Computed values

Formula & Symmetry & System & Functional & Remark & Result & lab value \\
\hline
perovskite YGaO$_3$ & Pnma, No. 62 & - & MACE-MPA-0+D3(BJ) (machine-learned potential) & without LO-TO splitting & maximum zone-center phonon frequency (no LO-TO splitting) 657 cm-1 & - \\
MnRe$_5$Cd$_2$Ge$_4$ & Cmmm, No. 65 & - & r2SCAN+rVV10 & not the ground state & magnetic moment 0.30 μB/atom & - \\
MgMo$_2$Si$_2$(100) surface & P4/mbm, No. 127 & thickness t = 13.2 Å & r²SCAN & - & average DOS within approximately ±0.2 eV of the Fermi level 0.563 states/eV per atom & - \\
CrPS3Te & - & Zn substituting for Cr in a sheet, 1 in 6 & r²SCAN & - & total spin moment m$_s$ of the cell 14 μB; largest atomic spin magnetic moment 3.014 μB & - \\
B$_3$PAsSb & Cm, No. 8 & - & MS1 & doubtful: it includes the strain energy of another functional's geometry & formation energy -0.04 eV per atom & - \\
TaFe(110) surface & Pm-3m, No. 221 & thickness t = 10.7 Å & HISS & - & computed band-gap energy 0.00 eV & - \\
MgTiGa2 & P4/mmm & Cd substituting for Mg, 1 in 8 & HSE & - & ΔE$_{sub}$ 0.40 eV & - \\
Sr3TiO5 & I4/mcm & Rb substituting for Sr (10-fold site), 1 in 12 & SevenNet-l3i5 (machine-learned potential) & - & ΔE$_{sub}$ 2.84 eV & - \\
MnFe3 & P63/mmc & (0001) surface, 7.8 Å film & HSE & - & average DOS within approximately ±0.2 eV of the Fermi level 0.481 states/eV per atom; spin polarization near the Fermi level -56.19 %; largest atomic spin magnetic moment 4.255 μB & - \\
BaInGa$_2$Ge & C2, No. 5 & - & GGA-PBEsol & - & lowest ω$_{opt}$(Γ) (< 0 if imaginary) 62.08 cm-1 & - \\
Co$_5$Pd & P4/mmm, No. 123 & - & GGA-PBEsol & - & polycrystalline transverse sound velocity 3.205 km/s; θ$_D$^el 477.3 K & - \\
FeAl$_3$Si$_2$ & I4cm, No. 108 & Mn$_{\mathrm{Fe}}$ defect, 1 in every 4 substituted & r²SCAN & - & ΔE$_{sub}$ 0.15 eV & - \\
red lead (Pb$_3$O$_4$) & - & Tl$_{\mathrm{Pb}}$ defect (3-fold site), 1 in every 12 substituted & r²SCAN & doubtful & computed widest DOS gap near the Fermi level E$_F$ 0.644 eV & undoped Pb3O4 (red lead, P42/mbc): band gap = 2.14 eV \\
Ag$_2$Ti$_2$HfS$_6$ & P-31m, No. 162 & - & SCAN+rVV10 & - & average DOS within approximately ±0.4 eV of the Fermi level 0.564 states/eV per atom & - \\
Sn$_2$Ge$_7$Si$_7$ & Pm, No. 6 & P$_{\mathrm{Sn}}$ defect (next to 3 Ge and 1 Si), 1 in every 4 substituted & GGA-PBEsol & - & computed HOMO-LUMO energy gap ΔE$_{HL}$ 0.000 eV & - \\
LaRuGe & P4/nmm, No. 129 & - & PBEsol+DMFT & - & largest long-lived d-shell local moment in the paramagnetic state 0.057 μB; largest instantaneous d-electron local moment 1.482 μB; ratio of the quasiparticle effective mass to the band mass 1.055 & - \\
Cu$_3$NbSeTe$_3$ & R3m, No. 160 & P$_{\mathrm{Se}}$ defect, 1 in every 4 substituted & GGA-PBEsol & - & ΔE$_{sub}$ 1.28 eV & - \\
NaYSSe & R3m, No. 160 & - & r2SCAN+D3(BJ)-ATM & - & average volume per atom 23.7 Å^3/atom & - \\
LiNd2O3H & Immm & (010) surface, 7.3 Å film & r²SCAN & - & magnetic moment 0.86 μB/atom & - \\
Mg$_{14}$YSc & P4/mmm, No. 123 & O$_{\mathrm{i}}$ (q = 0) defect, 64-atom supercell & r²SCAN & - & average DOS within approximately ±0.4 eV of the Fermi level 0.477 states/eV per atom & - \\
Cs$_3$RbNa$_2$As$_2$(11-20) surface & P3m1, No. 156 & thickness t = 10.8 Å & r²SCAN & - & γ$_{surf}$ 0.27 J m⁻² & - \\
PtTe & P6$_3$/mmc, No. 194 & Mn$_{\mathrm{Pt}}$ defect, 1 in every 16 substituted & GGA-PBEsol & - & average DOS within approximately ±0.4 eV of the Fermi level 0.539 states/eV per atom; spin polarization near the Fermi level -2.22 %; total spin moment m$_s$ of the cell 3.902 μB; largest atomic spin magnetic moment 3.575 μB & - \\
Y$_2$PdGa$_7$ & C222, No. 21 & - & SOGGA11 & - & average DOS within approximately ±0.4 eV of the Fermi level 0.300 states/eV per atom & - \\
La2O2SSe & Cmc21 & - & SevenNet-l3i5 (machine-learned potential) & - & average volume per atom 20.3 Å^3/atom & - \\
CaTaGe(101) surface & P4/nmm, No. 129 & thickness t = 10.8 Å & DFT-LDA & - & electron work function 2.80 eV & - \\
bcc Ta(001) surface & - & thickness t = 11.5 Å & HSE & - & average DOS within approximately ±0.2 eV of the Fermi level 0.721 states/eV per atom & - \\
Zn$_5$STe$_4$ & Cm, No. 8 & I$_{\mathrm{Te}}$ defect (site 2 of 2), 1 in every 12 substituted & GGA-PBEsol & - & computed widest DOS gap near the Fermi level E$_F$ 1.035 eV; computed HOMO-LUMO energy gap ΔE$_{HL}$ 0.000 eV & - \\
Sc$_4$AsTe$_3$ & Cmmm, No. 65 & - & BEEF-vdW & - & average DOS within approximately ±0.4 eV of the Fermi level 0.614 states/eV per atom & - \\
Ta2W2S3Se5 & P3m1 & neutral Se-on-S antisite (site 2 of 3), 36-atom cell, from the pure elements & optB88-vdW & doubtful: it includes the strain energy of another functional's geometry & formation energy 0.69 eV & - \\
Sr$_2$SbBr & R-3m, No. 166 & - & PET-MAD-S 1.6 (machine-learned potential) & - & average volume per atom 36.8 Å^3/atom & - \\
tetragonal AgInS$_2$ & - & Ti$_{\mathrm{Ag}}$ defect, 1 in every 8 substituted & r²SCAN & - & unit-cell parameter a 5.877 Å; c lattice constant 11.49 Å; average of the 4 shortest interatomic distances from the doping site 2.461 Å; atomic volume change ΔΩ/Ω$_0$ 0.716 % & - \\
SnGe$_4$S$_2$Te$_3$(11-20) surface & R3m, No. 160 & thickness t = 8.1 Å & HSE & - & conduction band minimum below the vacuum level 3.79 eV & - \\